| compound | symmetry | method | remark | result | experiment |
|---|---|---|---|---|---|
| Mg2Co3Ga | P63/mmc | DFT-PBEsol | - | elastic constant C13 73.98 GPa; elastic constant C33 206.0 GPa; elastic constant C44 56.29 GPa; largest spin moment on one atom 1.262 μB; Poisson's ratio (Hill average) 0.288; longitudinal speed of sound in a polycrystal 5.873 km/s | - |
| intermetallic Hf2MoPd | P4/mmm, tetragonal | DFT-PBEsol | - | elastic constant C13 117.7 GPa; elastic constant C33 254.8 GPa; elastic constant C44 61.93 GPa; Poisson's ratio (Hill average) 0.333; longitudinal speed of sound in a polycrystal 4.397 km/s; transverse speed of sound in a polycrystal 2.202 km/s | - |
| GaAl2BN4 | I-4 | DFT-PBEsol | - | elastic constant C13 174.3 GPa; elastic constant C33 335.1 GPa; elastic constant C44 200.3 GPa; Poisson's ratio (Hill average) 0.241; Vickers hardness (empirical estimate) 21.69 GPa; longitudinal speed of sound in a polycrystal 9.994 km/s | - |
| intermetallic WNi2Cu | P4/mmm, tetragonal | DFT-PBEsol | - | elastic constant C13 196.1 GPa; elastic constant C33 253.6 GPa; elastic constant C44 149.5 GPa; Poisson's ratio (Hill average) 0.319; longitudinal speed of sound in a polycrystal 5.291 km/s; transverse speed of sound in a polycrystal 2.728 km/s | - |
| yttrium molybdenum oxide Y6MoO12 | R-3, rhombohedral | DFT-PBEsol | - | elastic constant C13 97.07 GPa; elastic constant C33 264.9 GPa; elastic constant C44 75.35 GPa; Poisson's ratio (Hill average) 0.304 | - |
| MgAg2SiSe4 | I-42m, tetragonal | DFT-PBEsol | - | elastic constant C13 49.90 GPa; elastic constant C33 70.26 GPa; elastic constant C44 19.78 GPa; Poisson's ratio (Hill average) 0.380 | - |
| CsKS | P4/nmm | DFT-PBEsol | - | elastic constant C13 14.69 GPa; elastic constant C33 32.64 GPa; elastic constant C44 6.20 GPa; Poisson's ratio (Hill average) 0.315; longitudinal speed of sound in a polycrystal 2.942 km/s; transverse speed of sound in a polycrystal 1.530 km/s | - |
| intermetallic V5MoFe4 | P4/mmm, tetragonal | DFT-PBEsol | - | elastic constant C13 162.0 GPa; elastic constant C33 368.9 GPa; elastic constant C44 69.11 GPa; largest spin moment on one atom 0.907 μB; Poisson's ratio (Hill average) 0.351; longitudinal speed of sound in a polycrystal 6.512 km/s | - |
| intermetallic RhCo3 | P6_3/mmc, hexagonal | DFT-r2SCAN | - | elastic constant C13 147.4 GPa; elastic constant C33 414.0 GPa; elastic constant C44 85.24 GPa; largest spin moment on one atom 2.005 μB; Poisson's ratio (Hill average) 0.332; longitudinal speed of sound in a polycrystal 5.908 km/s | - |
| Cs2VCl4Br2 | I4/mmm, tetragonal | DFT-PBEsol | - | elastic constant C13 8.26 GPa; elastic constant C33 14.74 GPa; elastic constant C44 7.06 GPa; largest spin moment on one atom 0.978 μB; Poisson's ratio (Hill average) 0.285; longitudinal speed of sound in a polycrystal 2.253 km/s | - |
| vanadium ruthenium germanide VRu3Ge2 | P4/mmm, tetragonal | DFT-PBEsol | - | elastic constant C13 172.4 GPa; elastic constant C33 400.4 GPa; elastic constant C44 96.91 GPa; largest spin moment on one atom 0.650 μB; Poisson's ratio (Hill average) 0.311; longitudinal speed of sound in a polycrystal 6.094 km/s | - |
| Mn2Zr2CGe2 | I4/mmm | DFT-PBEsol | - | elastic constant C13 70.06 GPa; elastic constant C33 346.8 GPa; elastic constant C44 74.24 GPa; largest spin moment on one atom 0.941 μB; Poisson's ratio (Hill average) 0.252; longitudinal speed of sound in a polycrystal 6.490 km/s | - |
| iron cobalt germanide Fe2Co2Ge | R-3m, rhombohedral | DFT-PBEsol | - | elastic constant C13 108.8 GPa; elastic constant C33 384.8 GPa; elastic constant C44 81.52 GPa; largest spin moment on one atom 2.453 μB; Poisson's ratio (Hill average) 0.309; longitudinal speed of sound in a polycrystal 6.048 km/s | - |
| intermetallic FeCo7 | P-6m2, hexagonal | DFT-PBEsol | - | elastic constant C13 115.5 GPa; elastic constant C33 430.3 GPa; elastic constant C44 77.97 GPa; largest spin moment on one atom 2.156 μB; Poisson's ratio (Hill average) 0.315; longitudinal speed of sound in a polycrystal 6.176 km/s | - |
| ordered Cd0.8Hg0.2Te | I-4m2, tetragonal | DFT-PBEsol | - | elastic constant C13 35.75 GPa; elastic constant C33 52.38 GPa; elastic constant C44 19.89 GPa; Poisson's ratio (Hill average) 0.347; longitudinal speed of sound in a polycrystal 3.107 km/s; transverse speed of sound in a polycrystal 1.505 km/s | - |
| intermetallic Rh2CoAl3 | P4/mmm, tetragonal | DFT-r2SCAN | - | elastic constant C13 130.4 GPa; elastic constant C33 349.2 GPa; elastic constant C44 131.7 GPa; largest spin moment on one atom 0.681 μB; Poisson's ratio (Hill average) 0.251; longitudinal speed of sound in a polycrystal 6.940 km/s | - |
| molybdenum ruthenium silicide MoRu2Si | P4/mmm, tetragonal | DFT-PBEsol | - | elastic constant C13 232.1 GPa; elastic constant C33 421.1 GPa; elastic constant C44 163.4 GPa; Poisson's ratio (Hill average) 0.287; longitudinal speed of sound in a polycrystal 6.961 km/s; transverse speed of sound in a polycrystal 3.804 km/s | - |
| ordered Ga0.5Al0.5Sb | I-42d, tetragonal | DFT-PBEsol | - | elastic constant C13 38.78 GPa; elastic constant C33 80.93 GPa; elastic constant C44 38.33 GPa; Poisson's ratio (Hill average) 0.260; Vickers hardness (empirical estimate) 4.552 GPa; longitudinal speed of sound in a polycrystal 4.361 km/s | Ga0.5Al0.5Sb (alloy, F-43m): Knoop hardness = 335 kgf/mm² (polycrystal) |
| Hf2Pt2GaBi | I-42d | DFT-PBEsol | - | elastic constant C13 111.0 GPa; elastic constant C33 205.4 GPa; elastic constant C44 68.15 GPa; Poisson's ratio (Hill average) 0.320; longitudinal speed of sound in a polycrystal 4.013 km/s; transverse speed of sound in a polycrystal 2.067 km/s | - |
| vanadium hafnium tantalum oxide VHfTaO6 | P4_2nm, tetragonal | DFT-PBEsol | - | elastic constant C13 159.8 GPa; elastic constant C33 404.2 GPa; elastic constant C44 93.35 GPa; largest spin moment on one atom 1.526 μB; Poisson's ratio (Hill average) 0.310; longitudinal speed of sound in a polycrystal 6.582 km/s | - |
| Sc4CoCu3 | P4/mmm | DFT-PBEsol | - | elastic constant C13 80.56 GPa; elastic constant C33 149.4 GPa; elastic constant C44 50.35 GPa; largest spin moment on one atom 0.524 μB; Poisson's ratio (Hill average) 0.312; longitudinal speed of sound in a polycrystal 5.421 km/s | - |
| ordered Cd0.625Hg0.375Te | P-4, tetragonal | HSEsol | - | elastic constant C13 38.54 GPa; elastic constant C33 57.75 GPa; elastic constant C44 22.67 GPa; Poisson's ratio (Hill average) 0.340 | - |
| scandium indium tin fluoride ScInSnF6 | P3, trigonal | r2SCAN+rVV10 | doubtful | elastic constant C13 11.22 GPa; elastic constant C33 17.96 GPa; elastic constant C44 15.01 GPa; Poisson's ratio (Hill average) 0.250 | - |
| AgCuCdSiTe4 | I-4 | DFT-PBEsol | - | elastic constant C13 44.49 GPa; elastic constant C33 64.73 GPa; elastic constant C44 25.94 GPa; Poisson's ratio (Hill average) 0.339 | - |